Calculated properties

H-covered Si(100)-(2×1) at 1 ML (one H per dimer atom), reaction Si-H* + MoO2Cl2 → Si-Cl* + MoHO2Cl (ligand's swap with surface hydrogen), surface supercell of 1.18 nm² by r²SCAN+rVV10 → transition-state interatomic distance of the Si–Cl bond made in the reaction 2.41 Å, transition-state interatomic distance of the Mo–H bond made in the reaction 1.82 Å, R(Si-H) in the transition-state geometry, bond broken 1.78 Å, R(Mo-Cl) in the transition-state geometry, bond broken 2.48 Å, lower bound on the imaginary frequency of the transition state 71 cm⁻¹
amorphous SiO₂ (4.1 OH/nm²), etch step (*O)2SiF2 + HCl(g) + H2O(g) → (*O)SiClF2 + *OH + H2O(g) (HCl breaking the Si-O back bond, with H2O as the proton's relay; once the site has reacted with 1 HF), Si site with initial d(Si–F) = 1.57, 1.58 Å and d(Si–O) = 1.59, 1.61 Å, 1.45 nm² supercell by r²SCAN+rVV10 (remark: one patch of a glass that a learned potential made; one site of one small amorphous model; the surface is metastable, as it has a lower form) → r(Si-Cl) at the TS, bond formed 2.18 Å, O-H distance at the transition state (a bond that the reaction forms, shorter of two) 0.96 Å, O-H distance at the transition state (a bond that the reaction forms, longer of two) 1.11 Å, interatomic Cl-H distance in the activated complex (bond cleaved by the reaction) 2.98 Å, interatomic O-H distance in the activated complex (bond cleaved by the reaction) 1.34 Å, interatomic Si-O distance in the activated complex (bond cleaved by the reaction) 1.82 Å